HSE12s run on TiMo₄ [R3̄m], Ag substituting for Ti, 1 in 7 finished: electronic density of states near the Fermi level (within about 0.4 eV) = 0.523 states/eV per atom